formula & space group & case & functional & remark & result \\
\hline
Si & - & Zn at a substitutional site, charge -1, spin 1/2, about Cs symmetry, nucleus: Si with 4 Si at 2.35 to 2.36 Å, 3.8 Å from the atom with the most spin & r²SCAN on HSE06 geometries & - & spin density integrated over the atom's Voronoi cell 0.029 electrons \\
4H-SiC & - & substitutional O impurity at the C site complexed with O at an interstitial site, 4H polytype, charge +1, spin 1/2, on the hexagonal site of C, about Cs symmetry, nucleus: Si with 4 C at 1.88 to 1.90 Å, 3.05 Å from the atom with the most spin, mean of 2 alike & DD-PBE0 on HSE06 geometries & this charge is never the stable one & spin density integrated over the atom's Voronoi cell 0.009 electrons \\
monoclinic HfO2 & P21/c & interstitial Li, charge 0, spin 1/2, about C1 symmetry, nucleus: Hf with 7 O at 2.03 to 2.25 Å, 3.65 Å from the atom with the most spin & HSE06 & this charge is never the stable one & spin density integrated over the atom's Voronoi cell 0.008 electrons; d-orbital spin population in the atom's PAW sphere 0.008 electrons \\